Simulation summary

ωB97M-V/SMD//B3LYP-D4 predicts that Si(OSiH3)2F–OSiH3 + H2O (aqueous Si–O cleavage assisted by H3PO4, SiO2 cluster model) (3 extra explicit H2O, [etchant] = 1 M, associative pathway) (remark: this method missed its lab check) has a continuum solvation contribution to ΔG‡ at 25 °C of 23.6 kJ mol⁻¹ and a ΔZPE‡ at 25 °C of -0.8 kJ mol⁻¹.